Computed values

- w-AlN(0001) parallel-plate capacitor (NiSi2(110) plates, shorted, V = 0), 8-cation-layer film, CaF2-type NiSi2 strained to the film lattice, abrupt monodomain model: r2SCAN+rVV10 (remark: not checked against measurements; an electrode reconstructed) electric field across the film thickness (negative when opposing the polarisation) 3.9 MV/cm
- ferroelectric Pca2_1 Hf0.5Zr0.5O2(001) film sandwiched between W(110) electrodes under short-circuit conditions, 8 cation planes thick, ordered alloy, bcc W strained to fit the film, abrupt single-domain model, polarization counted from cubic fluorite, with 1 O removed for each outermost cation at its top interface, polarized toward the top interface: TASK on r2SCAN+rVV10 geometries (remark: not checked against measurements) electric field across the film thickness (negative when opposing the polarisation) -6.1 MV/cm
- ferroelectric Pca2_1 Hf0.5Zr0.5O2(001) film sandwiched between Mo(110) electrodes under short-circuit conditions, 8 cation planes thick, ordered alloy, bcc Mo strained to fit the film, abrupt single-domain model, polarization counted from cubic fluorite, with 1/2 O removed and 1/2 F added for each outermost cation at its top interface, polarized away from the top interface: TASK on r2SCAN+rVV10 geometries (remark: not checked against measurements) electric field across the film thickness (negative when opposing the polarisation) -0.6 MV/cm
- short-circuited W(110)/ZrO2(001)/W(110) capacitor with a monoclinic (P21/c) film, 8 cation planes thick, clamped to the polar phase's lattice, twofold axis a along the polar phase's long axis, bcc W strained to fit the film, abrupt single-domain model: PBEsol on r2SCAN+rVV10 geometries (remark: not checked against measurements) electric field across the film thickness (magnitude) 0.0 MV/cm
- ferroelectric Pca2_1 Hf0.5Zr0.5O2(001) film sandwiched between Ni(110) electrodes under short-circuit conditions, idealized single-domain stack with sharp interfaces, ordered alloy film of 8 cation planes, its in-plane lattice imposed on cubic close-packed Ni, polarization taken as the change from cubic fluorite: PBEsol on r2SCAN+rVV10 geometries (remark: not checked against measurements) electric field across the film thickness (negative when opposing the polarisation) 3.0 MV/cm
- (0001)-oriented wurtzite-type AlN between Ru(0001) electrodes at zero bias, 6 cation planes thick, hcp Ru strained to fit the film, abrupt single-domain model: LDA on r2SCAN+rVV10 geometries (remark: not checked against measurements; the film is so thin that its interfaces distort its middle; sensitive to the k-mesh) electric field across the film thickness (negative when opposing the polarisation) 1.3 MV/cm
- shorted parallel-plate capacitor made of (0001)-oriented WZ Al0.67Sc0.33N and (111)-oriented, titanium-terminated TiN electrodes, 8 cation planes thick, ordered alloy with zigzag chains of the rarer cation, rock-salt TiN strained to fit the film, abrupt single-domain model, with 1/3 N removed for each outermost cation at its top interface, polarized away from the top interface: RPBE on r2SCAN+rVV10 geometries (remark: not checked against measurements; the electrode is strained by up to 5.6%) electric field across the film thickness (negative when opposing the polarisation) 7.4 MV/cm
- a shorted capacitor of tetragonal (P4mm) BaTiO3 (001) between Rh-ended RhAl(001) electrodes, 17 cation planes thick, ending in TiO2, CsCl-type RhAl strained to fit the film, abrupt single-domain model: LDA on r2SCAN+rVV10 geometries (remark: not checked against measurements; the electrode is strained by up to 5.7%; carriers spilled into the film in r2SCAN+rVV10, so barriers and fields reflect a pinned band edge, not the interface) electric field across the film thickness (negative when opposing the polarisation) -1.3 MV/cm
- w-Al0.67Sc0.33N(0001) capacitor with RuO2-terminated SrRuO3(001) electrodes under short-circuit boundary conditions, 8 cation planes thick, ordered alloy with zigzag chains of the rarer cation, cubic perovskite SrRuO3 strained to fit the film, single domain: RPBE on r2SCAN+rVV10 geometries (remark: not checked against measurements; the electrode is strained by up to 6.2%; an electrode reconstructed; an interface reacted; a band edge is near the Fermi level in r2SCAN+rVV10, so carriers may spill into the film) electric field across the film thickness (negative when opposing the polarisation) -7.2 MV/cm
- tetragonal-phase (P4mm) PbTiO3(001) with SrO-terminated SrRuO3(001) top and bottom contacts shorted together, 17 cation planes thick, ending in TiO2, cubic perovskite SrRuO3 strained to fit the film, abrupt single-domain model, with Zr in place of all the outermost cations at its top interface, polarized away from the top interface: r2SCAN+rVV10 (remark: not checked against measurements; sensitive to spin; carriers spilled into the film in r2SCAN+rVV10, so barriers and fields reflect a pinned band edge, not the interface) electric field across the film thickness (negative when opposing the polarisation) -4.1 MV/cm
- wurtzite-phase Al0.67Sc0.33N(0001) layer between two platinum (111) contacts held at the same potential, 8 cation planes thick, ordered alloy with zigzag chains of the rarer cation, fcc Pt strained to fit the film, abrupt single-domain model, with 1/3 H added for each outermost cation at its top interface, polarized away from the top interface: PBEsol on r2SCAN+rVV10 geometries (remark: not checked against measurements) electric field across the film thickness (negative when opposing the polarisation) 0.8 MV/cm
- wurtzite-phase Al0.67Sc0.33N(0001) layer between two rhodium (110) contacts held at the same potential, thickness 8 cation planes, cation-ordered alloy (zigzag chains of the less abundant cation), fcc-Rh strained in plane to the ferroelectric, atomically sharp interfaces, monodomain: LDA on r2SCAN+rVV10 geometries (remark: not checked against measurements; the electrode is strained by up to 5.0%) electric field across the film thickness (negative when opposing the polarisation) -4.8 MV/cm
- ferroelectric Pca2_1 Hf0.5Zr0.5O2(111) film sandwiched between Ru(0001) electrodes under short-circuit conditions, 6 cation planes thick, ordered alloy, hcp Ru strained to fit the film, abrupt single-domain model, polarization counted from cubic fluorite, with Al in place of all the outermost cations and 1/2 O removed for each outermost cation at its top interface, polarized away from the top interface: RPBE on r2SCAN+rVV10 geometries (remark: not checked against measurements) electric field across the film thickness (negative when opposing the polarisation) 0.2 MV/cm
- t-PbTiO3(001) (space group P4mm) between TiN(001) electrodes in short circuit, 17 cation planes thick, ending in PbO, rock-salt TiN strained to fit the film, abrupt single-domain model: RPBE on r2SCAN+rVV10 geometries (remark: not checked against measurements; the electrode is strained by up to 8.1%; carriers spilled into the film in r2SCAN+rVV10, so barriers and fields reflect a pinned band edge, not the interface) electric field across the film thickness (negative when opposing the polarisation) 0.2 MV/cm
- ferroelectric Pca2_1 HfO2(001) film sandwiched between Ag(111) electrodes under short-circuit conditions, 8 cation layers, mismatch taken up by straining the fcc Ag, abrupt interfaces, no domain walls, P = 0 taken at cubic fluorite: TASK on r2SCAN+rVV10 geometries (remark: not checked against measurements) electric field across the film thickness (negative when opposing the polarisation) -2.1 MV/cm
- tetragonal PbTiO3(001) thin film (space group P4mm) with platinum (001) top and bottom electrodes shorted together, monodomain ferroelectric of 17 cation planes with PbO terminations, biaxially strained by -3%, fcc platinum epitaxially strained to it, atomically sharp interfaces: PBEsol on r2SCAN+rVV10 geometries (remark: not checked against measurements; a band edge may be pinned at the Fermi level) electric field across the film thickness (negative when opposing the polarisation) -2.0 MV/cm
- wurtzite-phase AlN(0001) layer between two nickel (111) contacts held at the same potential, 8-cation-layer film, fcc Ni electrodes strained to the film's lattice, monodomain, sharp interfaces: LDA on r2SCAN+rVV10 geometries (remark: not checked against measurements) electric field across the film thickness (negative when opposing the polarisation) 1.1 MV/cm
- shorted parallel-plate capacitor made of (0001)-oriented WZ Al0.67Sc0.33N and (111)-oriented, tantalum-terminated TaC electrodes, 8-cation-layer film, minority cations ordered in zigzag chains, NaCl-type TaC electrodes strained to the film's lattice, monodomain, sharp interfaces: TASK on r2SCAN+rVV10 geometries (remark: not checked against measurements; carriers spilled into the film in r2SCAN+rVV10, so barriers and fields reflect a pinned band edge, not the interface) electric field across the film thickness (negative when opposing the polarisation) -7.7 MV/cm
- MFM capacitor of tetragonal (P4mm) PbTiO3 (001) with its Ni-terminated NiAl(001) top and bottom electrodes shorted, t_FE = 17 cation layers, TiO2-terminated, NiAl (CsCl type) strained to the FE lattice, sharp interfaces, single domain: PBEsol on r2SCAN+rVV10 geometries (remark: not checked against measurements; carriers spilled into the film in r2SCAN+rVV10, so barriers and fields reflect a pinned band edge, not the interface) electric field across the film thickness (negative when opposing the polarisation) -3.0 MV/cm
- tetragonal-phase (P4mm) PbTiO3(001) with VO2-terminated SrVO3(001) top and bottom contacts shorted together, abrupt interfaces, cubic-phase perovskite SrVO3 strained to match a single-domain, PbO-terminated film of 17 cation planes: RPBE on r2SCAN+rVV10 geometries (remark: not checked against measurements; carriers spilled into the film in r2SCAN+rVV10, so barriers and fields reflect a pinned band edge, not the interface) electric field across the film thickness (negative when opposing the polarisation) -3.1 MV/cm
- tetragonal PbZr0.5Ti0.5O3(001) thin film (space group P4mm) with silver (001) top and bottom electrodes shorted together, 17 cation planes thick, ending in (Zr,Ti)O2, ordered alloy, fcc Ag strained to fit the film, abrupt single-domain model: r2SCAN+rVV10 (remark: not checked against measurements; sensitive to the k-mesh; a band edge is near the Fermi level in r2SCAN+rVV10, so carriers may spill into the film) electric field across the film thickness (negative when opposing the polarisation) -4.7 MV/cm
- shorted capacitor of wurtzite Al0.67Sc0.33N (0001) on Pt(111) and under Al(111), 8 cation planes thick, ordered alloy with zigzag chains of the rarer cation, fcc Pt and fcc Al strained to fit the film, abrupt single-domain model, polarized away from the top interface: LDA on r2SCAN+rVV10 geometries (remark: not checked against measurements; an electrode reconstructed) electric field across the film thickness (negative when opposing the polarisation) 6.2 MV/cm
- a shorted capacitor of wurtzite GaN (0001) between Si-ended NiSi2(111) electrodes, 8 cation planes thick, fluorite-type NiSi2 strained to fit the film, abrupt single-domain model: RPBE on r2SCAN+rVV10 geometries (remark: not checked against measurements; carriers spilled into the film in r2SCAN+rVV10, so barriers and fields reflect a pinned band edge, not the interface) electric field across the film thickness (negative when opposing the polarisation) 5.6 MV/cm
- (0001)-oriented wurtzite-type AlN between Re(0001) electrodes at zero bias, 8 cation planes thick, hcp Re strained to fit the film, abrupt single-domain model: r2SCAN+rVV10 (remark: not checked against measurements) electric field across the film thickness (negative when opposing the polarisation) 1.4 MV/cm